First-principles data

Crystal	Space group	System	Functional	Result
TiAg2	P-3m1, no. 164	-	r2SCAN, from the Fermi surface	average plasma frequency (r2SCAN) 5.00 eV
Be7GeN6	C222, no. 21	-	r2SCAN	shear modulus 200 GPa; Young's modulus E 460 GPa
MnCoB2	Pmn21	-	PBEsol	shear modulus 168.1 GPa; Young's modulus E 427 GPa
GeBr2Cl2	F-43m	-	r2SCAN+rVV10	shear modulus 4 GPa; Young's modulus E 9 GPa
CsAlBi4	Pnma, no. 62	-	r2SCAN+rVV10	enthalpy of formation -0.23 eV per atom
K2MnV2O7	P42/mnm	-	r2SCAN+rVV10	crystallographic density D_x 2.92 g/cm3; E_compound − E_competing phases 1 meV/atom; E_coh 5.42 eV per atom
Na2Cd3SnO6	Fddd, no. 70	(001) slab	r2SCAN	surface energy per unit area 0.82 J/m²
Cs4BaSr3As4O12	P1, no. 1	-	r2SCAN	cell volume per atom 22.0 Å^3/atom
Sc7O2N5	C2/m, no. 12	-	r2SCAN, for the best-conducting or the mean polarisation	E_pl of the lowest plasmon mode (best-conducting or average polarization) 1.99 eV
Co2Ga2GeO8	C2/m, no. 12	-	r2SCAN+U	computed minimum direct band gap 2.52 eV; computed energy gap including spin-orbit interaction 2.51 eV
NbTcS4	Pmma, no. 51	-	HSE06+D3	enthalpy of formation -1.05 eV per atom
Cs3NiO3	P-1, no. 2	-	r2SCAN+U	net spin moment 0.00 μB per atom
HgTaS2	P6_3/mmc, no. 194	-	rev-vdW-DF2	cell volume per atom 21.8 Å^3/atom
GaBCH3F3	P-3m1, no. 164	-	r2SCAN+D4	enthalpy of formation -1.35 eV per atom
Ti12Ir2PtSi	Fm-3	-	r2SCAN	bulk elastic modulus 159 GPa
Sc2RuAl	Fm-3m	-	r2SCAN	mean interband contribution to Im ε between 800 and 2500 nm 22.9; mean absorption cross section per unit volume of a small sphere in water at wavelengths from 700 to 1350 nm 7.2 μm² per μm³; mean absorption cross section per unit volume of a small sphere in water at wavelengths from 400 to 700 nm 12.0 μm² per μm³
BaLaGaO4	P2_12_12_1, no. 19	(013) slab	r2SCAN	surface energy per unit area 1.06 J/m²
MoB	P21/m	(10-1) surface	r2SCAN	surface energy per unit area 2.69 J/m²
Cs4Te3S3	P1	(-211) surface	r2SCAN+rVV10	surface energy per unit area 0.31 J/m²
V2WO8	P212121	temperature: 150	Boltzmann equation in r2SCAN+U	κ_l,avg (150 K, phonon BTE, r2SCAN+U) 1.66 W m⁻¹ K⁻¹; lattice thermal conductivity along the least conductive direction at 150 K (BTE, r2SCAN+U) 1.41 W m⁻¹ K⁻¹; ratio of κ_ph along the most conductive direction to that along the least conductive (150 K, Boltzmann equation, r²SCAN+U) 1.27; average phonon linewidth-to-frequency ratio at 150 K from the Boltzmann transport equation with r2SCAN+U 3.39 %; proportion of κ_lat due to intermode phonon tunnelling at 150 K (Boltzmann transport, r²SCAN+U) 35.87 %
Y5Si2Sb2	Cmce, no. 64	-	r2SCAN	enthalpy of formation -1.08 eV per atom
CsSb2Se4	C2/m	-	r2SCAN	net spin moment 0.00 μB per atom
HfTiPt4Zn2	P4/mmm, no. 123	gap: HSE06	PBEsol, with independent particles	absorber thickness for OD = 3 at λ = 193 nm 49 nm; refractive index n of the film at 193 nm 1.70; Im(ñ) of the film at 193 nm 2.19
Mo4N3H	P6_3/mmc, no. 194	-	PBEsol	enthalpy of formation -0.51 eV per atom